CCSD(T)//PBE0-D3(BJ) predicts that the gas-phase reaction Zn(acac)2 + HF → ZnF(acac) + Hacac (acac: acetylacetonato) (remark: not checked against measurements) has a reaction enthalpy at 298 K of 75.2 kJ/mol.
ωB97M-V//ωB97X-D3(BJ) gives the gas-phase protolysis Cu(acac)2 + N2H4 → Cu(NH2NH)(acac) + Hacac (Hacac: acetylacetone (enol), acac: acetylacetonate) (remark: this method missed its lab check on transition metals' reaction enthalpies) a reaction enthalpy at 298 K of 69.8 kJ/mol, a Gibbs energy of reaction at 100 °C and 1 bar of 52.3 kJ/mol, a Gibbs energy of reaction at 200 °C and 1 bar of 47.1 kJ/mol, a Gibbs energy of reaction at 300 °C and 1 bar of 41.8 kJ/mol and a Gibbs energy of reaction at 400 °C and 1 bar of 36.4 kJ/mol.